DFT results

With GFN1-xTB (tight binding), we obtain for AlB4P3As2 [R3m] a mean electron effective mass of 0.44 electron masses.